Simulation summary

| compound | case | method | remark | common logarithm of the reaction probability per surface collision from the gas phase at 300 °C, layer blocking not included |
|---|---|---|---|---|
| bond-breaking step CH3CH2OH* → CH2CH2OH* + hydrogen adatom on iridium (111) with a preadsorbed CO density of 7.8 nm⁻² | 1.03 nm² cell | harmonic transition-state theory on r2SCAN+rVV10//rev-vdW-DF2 | the same calculation in rev-vdW-DF2 missed its lab check on clean surfaces' barriers; the barrier may be too high, as the path starts above the reactants' lowest state; the layer rearranges into a higher form than its reference, and a lower one may exist | -7.5 |